Simulation summary

ωB97M-V//ωB97X-D3(BJ) predicts that gaseous WCl4(OiPr)2 (name: tetrachlorodiisopropoxotungsten) (remark: not checked against measurements; far from the other functionals) has an electron affinity at the fixed neutral geometry of 3.34 eV, an EA_adiab of 3.63 eV and a vertical photodetachment energy of the anion of 3.83 eV. optB88-vdW//rev-vdW-DF2 predicts that the reaction RhCp(CO)2(g) + 29/6 O3(g) → Rh(s) + 7 CO2(g) + 5/2 H2O(g) (remark: this method missed its lab check, putting depositions too far uphill) has a reaction energy from total electronic energies of -38.04 eV, a Gibbs reaction energy at 200 °C, all gases at 1 bar each of -39.95 eV, a Gibbs reaction energy at 300 °C, all gases at 1 bar each of -40.40 eV and a Gibbs reaction energy at 400 °C, all gases at 1 bar each of -40.84 eV. r2SCAN ΔSCF on r2SCAN+rVV10 geometries predicts that an O atom (in C8H24GeO2SbSi2; bonded to C and Ge; accepting an H bond from O; one of 2 alike) of the adsorbed product of the step O-Ge(OMe)3* + Sb(SiMe3)3 → O-Ge(OMe)2(Sb(SiMe3)2)* + SiMe3(OMe) (earlier: Ge(OMe)4 binds at O-H and loses OMe as MeOH) on (101) face of alpha-cristobalite SiO2 carrying 4.9 hydroxyls per square nanometre as single silanols (adsorbate coverage of 0.61 per nm²) (remark: not checked against measurements; the product may have lower forms) has an initial-state part of the O 1s shift (relative to O bonded to C and Ge in gaseous Ge(OMe)4) of 0.94 eV. RPBE ΔSCF on r2SCAN+rVV10 geometries gives a surface Co atom (bonded to 9 Co, and to O of the adsorbate; 0.1 Å above the adsorbate-free surface's top heavy atom; one of 3 alike) beside intact adsorbed CF3COOH on bare Co(0001) (coverage 1.19 per nm²) (remark: its lab check passed, but had no case like this; about the mean of a spin-split line) a XPS chemical shift of Co 2p3/2 from the substrate component of -0.21 eV. rev-vdW-DF2//r2SCAN+rVV10 predicts that ZrCl4 adsorbed on GaAs(110), with one OH on each top Ga and one H on each top As (coverage 0.74 per nm², reacted: split into ZrCl3 (on O) and Cl (on Ga), 1 Zr-Cl bond opened) (remark: not checked against measurements; the surface is metastable, as it has a lower form; other products may be lower) has a reaction energy for chemisorption from the gas, with reaction at the surface (negative = exothermic) of -1.80 eV. RPBE//rev-vdW-DF2 predicts that the Si2H6* → SiH3SiH2* + H* step on the (211) facet of Ir precovered with 1.6 hfac per nm² (1.82 nm² cell, hfac: hexafluoroacetylacetonate) (remark: a bond is so stretched that an adsorbate may be little more than its pieces) has a reverse activation barrier from the separately adsorbed products of 3.22 eV. HISS gives the Zr–vacancy complex (Zr_Ga–v_Ga) in monoclinic Ga2O3 (on the 4-fold O-coordinated Ga site (mean Ga–O 1.84 Å) and the 6-fold O-coordinated Ga site (mean Ga–O 2.00 Å), magnetic moment 1 μB in the -1 charge state and 0 μB in the -2 state, metastable configuration for charges -1 and -2) (remark: one charge is never the lowest (negative U); such barriers missed their lab check, and real ones can be far lower) a classical activation energy for electron capture at charge -1, from the CC diagram of 0.26 eV and a Marcus activation energy for electron capture by the defect in charge state -1 of 0.26 eV. ωB97X-D3(BJ) gives the post-reactive complex in the gas-phase reaction of Si(OCH3)4 with N2H4 to give Si(NHNH2)(OCH3)3 and CH3OH (singlet state) a length of the Si–O bond that is cleaved in the reaction of 3.77 Å, a Mayer bond order (MBO) of the Si–O bond cleaved during the reaction of 0.00, a length of the H–N bond that is cleaved in the reaction of 2.99 Å, a Mayer bond order (MBO) of the H–N bond cleaved during the reaction of 0.00, a d(Si–N) for the bond formed by the reaction of 1.70 Å and a Si–N Mayer BO (bond made in the reaction) of 1.31. PBEsol ΔSCF on r2SCAN+rVV10 geometries gives a surface Si atom (bonded to 3 Ge, and to O of the adsorbate; 1.6 Å below the adsorbate-free surface's top heavy atom) beside reacted N2O (split into N2 (with no bond to the surface) and O (on Si)) on (100)-oriented Si0.5Ge0.5 with a bare surface (tilted dimers, p(2×2) superstructure) (adsorbate coverage of 0.82 per nm²) (remark: one random arrangement of the alloy; other products may be lower) a binding energy E_b of the silicon 2p3/2 level with respect to the vacuum level of the surface without adsorbates (calibrated to one measured line) of 104.95 eV and a XPS chemical shift of Si 2p3/2 from the substrate component of 0.66 eV. r2SCAN+rVV10 predicts that the reaction Si-C + CH3OH → Si-OCH3 + H-C of one molecule with one Si-C bond in H-free a-SiO_xC_y with 9 at.% C (cell composition Si42C10O64) (at one 1.94 Å bond picked for a low transition state, with the attacked Si bonded to 3 O and 1 C, and the leaving C to 4 Si at angles of 106°, 110° and 114° to the bond, with the molecule beside it, before it reacts) (remark: the glass is a bond-switching model) has an attacked-Si Bader charge of 3.09 e, an AIM charge on the departing carbon atom of -2.71 e, a QTAIM charge of the molecule's O atom of -1.21 e and a Bader charge of the transferred hydrogen of 0.63 e. rev-vdW-DF2 gives C_Si at the coincidence interface of Pnma NiSi(010) with a graphene bilayer (solute coverage of one atom per 1.13 nm², surface unit cells matched 4:21, relative rotation 12.6°, 2.4% and 1% strain on graphene) (remark: not checked against measurements; an idealized interface, with no sites tried inside the graphene; a lower, rearranged form isn't counted; the solute relaxes over 1 Å off that site) a minimum segregation energy over all sites, relative to a substitutional site in bulk NiSi (negative if bound) of -1.46 eV. HSE06 ΔSCF on r2SCAN+rVV10 geometries gives a surface Hf atom (bonded to 4 O, and to 2 Cl of the adsorbate; 0.5 Å below the adsorbate-free surface's top heavy atom) beside intact adsorbed Cl2 on clean monoclinic HfO2(001) surface (adsorbate coverage of 0.95 per nm²) (remark: its lab check passed, but had no case like this; the surface is metastable, as it has a lower form; partly dissociated, with a bond stretched by over 18%; its calibration, in a metal, may not carry over; at best metastable, as a reacted form is lower; a bond of the surface opens; less sure for a transition metal in a compound) a binding energy E_b of the hafnium 4f7/2 level with respect to the vacuum level of the surface without adsorbates (calibrated to one measured line) of 22.29 eV. r2SCAN meta-GGA predicts that K segregated at the Σ5 (310)[001] symmetric tilt grain boundary in fcc Au (solute on the Au site 1.4 Å away from the interface plane, boundary area of 0.54 nm² per solute atom) (remark: this method missed its lab check; may depend strongly on the coverage) has a ΔE_seg (bulk Au substitutional reference, negative = exothermic segregation) of -1.30 eV. r2SCAN with a full core hole gives an O atom (neighbours In at 2.05 Å (which has 6 O), In at 2.08 Å (6 O), In at 2.15 Å (6 O)) in amorphous In-Ga oxide (In:Ga = 2:1) (defect-free, quenched sample 6, 1 eV broadening, energy scale calibrated to ZnO's measured peak) (remark: not checked against measurements; a learned potential made the glass) a σ_peak (O K-edge absorption, 1st of 3 peaks) of 1.02 Mb, an O K-edge XAS peak cross-section (peak 2 of 3) of 0.75 Mb and a peak absorption cross section σ_peak at the oxygen K edge (3rd peak out of 3) of 0.78 Mb. rev-vdW-DF2 gives SiH3 adsorbed on Mo(110) precovered with 1.7 acac per nm² (1.75 nm² cell, acac: acetylacetonate) (remark: this method missed its lab check on clean surfaces; an adsorbed state may be short-lived; the search may have missed a lower arrangement of the layer) a formation energy referenced to gas-phase SiH4 and H2 of -2.13 eV. DD-PBE0 on HSE06 geometries gives Se on the O site in sapphire (Al2O3) (charge +1, spin 1/2, about C2 symmetry, nucleus: O with 4 Al at 1.87 to 2.01 Å, 2.68 Å from the atom with the most spin, mean of 2 alike) (remark: this charge is never the stable one) an a_iso(¹⁷O) of -12.1 MHz, an electron–nuclear dipolar coupling constant T for ¹⁷O (A∥ = A_iso + 2T) of -7.07 MHz, a ¹⁷O quadrupolar coupling constant C_Q of 2.86 MHz and a net unpaired spin inside the atomic Voronoi polyhedron of 0.041 electrons. LC-ωPBE-D3(BJ)/SMD//B3LYP-D4 with no outer waters gives the aqueous conversion of [Sn(C6H4O7)(H2O)]²⁻ (distorted seesaw, singlet, ligand bound by 1 alcohol O and 2 carboxyl O) to [Sn(C6H4O7)(H2O)]²⁻ (trigonal pyramidal, singlet, ligand bound by 1 alcohol O and 1 carboxyl O) (ligand, in any protonation state: citrate) (remark: not checked against measurements) a standard free energy change ΔG° at 25 °C of 31.4 kJ mol⁻¹. HSE06 hybrid DFT predicts that a near-interface Si vacancy with 3 added H in an amorphous SiO2/amorphous InGaZnO4 stack (within non-crystalline SiO2, 1.8 Å from interface no. 1) (remark: one site in one model; this method missed its lab check) has an isotropic 17O hyperfine parameter at the most spin-polarized atom in charge state +2 of -54.4 MHz. r2SCAN meta-GGA predicts that an O atom (bonded to 3 In and 1 Zn at 2.01 to 2.18 Å) in a-In–Ga–Zn–O with cation ratio In:Ga:Zn = 3:1:1 (sample 6, generated by quenching, no defect introduced) (remark: such values missed their lab check; a learned potential made the glass) has a ¹⁷O quadrupole coupling constant (C_Q) of -1.88 MHz and a quadrupolar asymmetry of 0.29. rev-vdW-DF2 predicts that the reaction SiH2I2* → SiH2I* + I* on Si-terminated C54-TiSi2(111) precovered with 8.8 Si per nm² (1.36 nm² cell) has an I–Si distance in the transition state, breaking bond of 2.60 Å, a magnitude of the imaginary vibrational wavenumber at the saddle point, slab kept rigid of 38 1/cm, a q_Bader(ads) at the TS of -0.21 e and a change in forward activation energy on including zero-point energy of -0.02 eV. HSE06 ΔSCF predicts that an Al atom (bonded to 4 O at 1.75 to 1.84 Å; 1.9 Å from the defect's centre; 0.9 Å into the amorphous Al2O3 from the interface) at an O vacancy (charge 0; 0.1 Å into the amorphous Al2O3 from the interface) in a stack of amorphous Al2O3 on the (001) surface of bixbyite In2O3 (remark: atoms' shifts narrowly missed their lab check; one small model of the interface; includes a wider rearrangement of the stack; the frozen core made Al's shifts 12% off in test molecules) has an Al 2p XPS peak shift toward higher binding energy from the average position inside the amorphous Al2O3 before the defect is introduced of -0.19 eV. HSE06 on r2SCAN geometries gives an In atom (with a share of the trapped electrons; neighbours O at 2.12, 2.13, 2.14 and 2.29 Å; nearest metal Ga at 2.64 Å; 1.69 Å from the defect) at an O vacancy (charge 0; the missing O was bonded to 2 In, 1 Ga and 1 Zn; nearest metals In at 1.7 Å, Ga at 1.8 Å, In at 2.7 Å, Zn at 2.7 Å and Ga at 3.6 Å) in a-In–Ga–Zn–O with cation ratio In:Ga:Zn = 3:1:2 (remark: such values missed their lab check, which had only other elements; a learned potential made the glass) a QCC C_Q for In-115 of -180 MHz and a quadrupolar asymmetry of 0.84. rev-vdW-DF2 predicts that the band of the Si-O stretch of O bonded to Ga and Si (one mode per cell) at the reacting site after the step O-H* + Si2Cl6 → O-Si(SiCl3)Cl2* + HCl (SiCl3 = trichlorosilyl) on amorphous InGaZnO4 with a surface OH density of 6.9 nm⁻² (1.2 nm² supercell) (remark: such values missed their lab check in r2SCAN+rVV10; one small patch, and a learned potential made the glass; the product may have lower forms) has a harm. freq. of 1001 1/cm. RPBE//rev-vdW-DF2 gives the reaction Ta(HN(CH3)2)(N(CH3)2)2(NH)* → Ta(N(CH3)2)2(NH)* + HN(CH3)2* on N-terminated ε-TaN(10-11) (remark: this method puts whole depositions too far uphill) a reaction energy for separately adsorbed reactants and products of -1.27 eV.